Computed values

* NaMn<sub>2</sub>InTe<sub>4</sub> (I-42m, No. 121): MACE-MPA-0 (machine-learned potential) shear modulus (Hill average) 7.92 GPa, Young's modulus (Hill average) 21.92 GPa, Poisson's ratio (Hill average) 0.384, longitudinal speed of sound in a polycrystal 3.085 km/s, transverse speed of sound in a polycrystal 1.341 km/s, elastic Debye temperature 136.9 K
* ordered InGa<sub>0.5</sub>Al<sub>0.5</sub>O<sub>3</sub> (R3, No. 146): MACE-MPA-0+D3(BJ) (machine-learned potential) shear modulus (Hill average) 84.46 GPa, Young's modulus (Hill average) 218.1 GPa, elastic constant C11 333.6 GPa, elastic constant C12 153.6 GPa, elastic constant C13 98.07 GPa, elastic constant C33 238.8 GPa
* Ga<sub>3</sub>P<sub>2</sub>As (P3m1, No. 156): GGA-PBEsol shear modulus (Hill average) 49.79 GPa, Young's modulus (Hill average) 123.6 GPa, elastic constant C11 154.8 GPa, elastic constant C12 47.15 GPa, elastic constant C13 37.03 GPa
* PtNi<sub>3</sub>SiGe<sub>3</sub> (Pm, No. 6): MACE-MPA-0 (machine-learned potential) shear modulus (Hill average) 52.72 GPa, Young's modulus (Hill average) 139.6 GPa, Poisson's ratio (Hill average) 0.324, longitudinal speed of sound in a polycrystal 4.731 km/s, transverse speed of sound in a polycrystal 2.413 km/s, elastic Debye temperature 332.8 K
* Bi5SbSe4Te5 (Cm): GFN1-xTB (tight binding) shear modulus (Hill average) 9.39 GPa, Young's modulus (Hill average) 26.07 GPa
* BaAgAs (P6<sub>3</sub>/mmc, No. 194): MACE-MPA-0 (machine-learned potential) shear modulus (Hill average) 27.79 GPa, Young's modulus (Hill average) 68.19 GPa, elastic constant C11 96.02 GPa, elastic constant C12 29.37 GPa, elastic constant C13 19.88 GPa, elastic constant C33 58.26 GPa
* wurtzite aluminium nitride: r²SCAN shear modulus (Hill average) 132.8 GPa, Young's modulus (Hill average) 329.2 GPa, elastic constant C11 408.6 GPa, elastic constant C12 138.3 GPa, elastic constant C13 105.1 GPa [experiment: shear modulus = 131 GPa (ceramic, average over several tests, plate impact tests), Young's modulus = 350 GPa (typical value), C11 = 410 GPa (wurtzite, 300 K), C12 = 149 GPa, C13 = 100 GPa]
* HfNb<sub>3</sub>O<sub>8</sub> (C2/m, No. 12): PET-OMat-S (machine-learned potential) shear modulus (Hill average) 82.96 GPa, Young's modulus (Hill average) 219.9 GPa